gas-phase dissociative electron attachment e⁻ + ScCl2(NHMe) → ScCl2 + NHMe⁻ by B2GP-PLYP-D3(BJ)//ωB97X-D3(BJ) (remark: not checked against measurements) -> thermochemical threshold Eth(0 K) 3.93 eV
gas-phase ion-pair formation e⁻ + SiF3(OEt) → SiF3⁻ + OEt⁺ (rearranged) + e⁻ by ωB97M-V//ωB97X-D3(BJ) (remark: not checked against measurements) -> thermochemical threshold Eth(0 K) 9.12 eV